DFT-r2SCAN predicts that the (100) surface plane of HgGeSe in P21/m (11.8 Å film) (remark: doubtful: this method may have relaxed the cell to another structure than the given one) has a computed band gap of 0.32 eV. DFT-r2SCAN predicts that the (110) surface plane of ScTaCo2Bi2 in Pmn21 (7.7 Å film) (remark: doubtful: the gap is so narrow that the bands may be crossed or inverted) has a computed band gap of 0.12 eV.